We ran r²SCAN+rVV10 on a free-standing (101) film of 5 cation layers cut from tetragonal (P42/nmc) Hf0.5Zr0.5O2 (indexed on a 3.6 × 3.6 × 5.2 Å cell, Hf and Zr in alternate planes, with 3 HCl taken up on each face per 45 Å² cell) (remark: not checked against measurements; it may have no barrier to the lower form; sensitive to the arrangement of H; only metastable) and found that its magnitude of the difference between its faces' vacuum levels is 0.37 eV and its change in ionisation energy from the bare film (from the bulk band edge, mean of both faces) is 1.09 eV.
When a freestanding (100)-oriented tetragonal HfO<sub>2</sub> (P42/nmc) thin film with a thickness of 8 cation layers (planes indexed using lattice constants 3.6, 3.6, 5.2 Å, after adsorption of 3 HF on each face of the 37 Å² cell) is calculated with LDA on r²SCAN+rVV10 geometries (remark: not checked against measurements; it may have no barrier to the lower form; sensitive to the arrangement of H; only metastable), the magnitude of the difference between its faces' vacuum levels is 0.00 eV.
We ran PBEsol on r²SCAN+rVV10 geometries on a free-standing (101) film of 5 cation layers cut from tetragonal (P42/nmc) ZrO2 (indexed on a 3.6 × 3.6 × 5.2 Å cell, with 3 HCl taken up on each face per 45 Å² cell) (remark: not checked against measurements; sensitive to the arrangement of H) and found that its magnitude of the difference between its faces' vacuum levels is 0.00 eV.